[RPBE] single Ru adatom on W(110) with Zn in a quarter of its top layer (remark: the same calculation in r2SCAN+rVV10 missed its lab check on metal adatoms; the added element's arrangement is assumed): adsorption energy from the free atom (negative if bound) = -6.056 eV
[RPBE] single Cu adatom on Ru(0001) with Ti in a quarter of its top layer (remark: the same calculation in r2SCAN+rVV10 missed its lab check on metal adatoms; the added element's arrangement is assumed): adsorption energy from the free atom (negative if bound) = -3.000 eV
[r²SCAN+rVV10] a single Cu adatom on Co(0001) with Pd in a quarter of its top layer (remark: this method missed its lab check on metal adatoms; the added element's arrangement is assumed): adsorption energy from the free atom (negative if bound) = -3.488 eV
[RPBE] single Ru adatom on Mo(110) with Mn in a quarter of its top layer (remark: the same calculation in r2SCAN+rVV10 missed its lab check on metal adatoms; the added element's arrangement is assumed): adsorption energy from the free atom (negative if bound) = -5.641 eV